DFT results

crystal & system & functional & closest Ga-In approach in the cell [Å] & closest In-In approach in the cell [Å] \\
\hline
GaInAs$_{2}$ & recoil event initiated on the arsenic sublattice, CuAu-ordered zinc blende structure, bonded to 2 Ga and 2 In, 144-atom cell at 0 K, kicked along [1 -0.15 -0.7], 42° from pointing at a bonded neighbour, on a line that passes 1.1 Å from the As atom 4.2 Å ahead, one trajectory after a recoil of 15.7 eV & r2SCAN molecular dynamics & 2.57 & 2.64 \\